Computed values

Task: estimate the revPBE result for a sheet of VS2.
Answer: density of electronic states g(E) within roughly 0.2 eV on either side of the Fermi level 0.828 states/eV per atom

Task: estimate the r²SCAN result for WNbIr2Co4 (space group Amm2, orthorhombic).
Answer: density of electronic states g(E) within roughly 0.2 eV on either side of the Fermi level 0.397 states/eV per atom, spin polarisation of the electronic states near the Fermi level -19.00 % and maximum local spin moment 1.145 μ_B

Q: What does vdW-DF-cx give for WCo3PtNi3 (space group P-4m2, tetragonal)?
A: The density of electronic states g(E) within roughly 0.2 eV on either side of the Fermi level is 1.086 states/eV per atom, the spin polarisation of the electronic states near the Fermi level is -41.59 % and the maximum local spin moment is 0.897 μ_B.

Task: estimate the LAK result for ScVSe2Te2 (space group P-6m2, hexagonal).
Answer: density of electronic states g(E) within roughly 0.2 eV on either side of the Fermi level 0.416 states/eV per atom, spin polarisation of the electronic states near the Fermi level -35.17 % and maximum local spin moment 1.401 μ_B